First-principles data

| crystal | space group | case | functional | remark | activation energy for net-transport (not tracer) diffusion of Ru at 300 °C [eV] | log10 of the mass-transport (non-tracer) diffusion coefficient of Ru in cm²/s at 100 °C | log10 of the mass-transport (non-tracer) diffusion coefficient of Ru in cm²/s at 300 °C | log10 of the mass-transport (non-tracer) diffusion coefficient of Ru in cm²/s at 400 °C |
|---|---|---|---|---|---|---|---|---|
| ruthenium aluminide | Pm-3m, #221 | Ru-rich by 0.2 at.% | PBEsol + transition-state theory with r²SCAN vibrations | the same calculation in r2SCAN missed its lab check on diffusion in compounds; uses lower magnetic states in which it wasn't relaxed; a lower path may exist | 4.38 | -59.0 | -38.4 | -32.6 |